| Crystal | Symmetry | Case | Method | Remark | Result |
|---|---|---|---|---|---|
| added V atom in a-Ta50N32O18 | - | initially placed in the largest voids and relaxed, averaged over sites | r²SCAN | a learned potential made the glass | Bader charge of V (at rest) 1.18 e; Bader volume of V (at rest) 10.5 Å³; magnetic moment of V (at rest) 1.20 μB; distance from V to its nearest atom (at rest) 1.99 Å |
| fluorinated monoclinic HfO2(001), with 7.6 bridging F per nm² | - | C atom (bonded to 3 H and N; one of 4 alike) of intact adsorbed SiMe2(NMe2)2, coverage 0.95 per nm² | PBEsol ΔSCF on r2SCAN+rVV10 geometries | not checked against measurements; one of several forms of this termination; the surface is metastable, as it has a lower form | core-level C 1s binding-energy shift (relative to C bonded to 3 H and N in gaseous SiMe2(NMe2)2) 0.23 eV |
| Pb2ZrTiO6 | R3m | silver replacing zirconium, chemical potentials referenced to the elemental phases | HSE | a hybrid suits this metal reservoir poorly; not checked against measurements | formation energy with Fermi level in mid gap 9.39 eV; most stable charge with Fermi level in mid gap -3 e; formation energy with Fermi level at valence band top (charge +3) 10.84 eV; formation energy with Fermi level at valence band top (charge -1) 13.54 eV; formation energy with Fermi level at valence band top (charge -2) 14.26 eV; formation energy with Fermi level at valence band top (charge -3) 15.27 eV |
| Al3Sc | Pm-3m | free-standing 1.3 nm thick (110) film, 9 atomic layers, both faces Al-terminated, with 4.2 O atoms/nm² adsorbed in an ordered layer on the top face | RPBE on rescaled r2SCAN geometries | this method missed its lab check on elements' work functions | work function (mean of the top and bottom faces) 3.94 eV |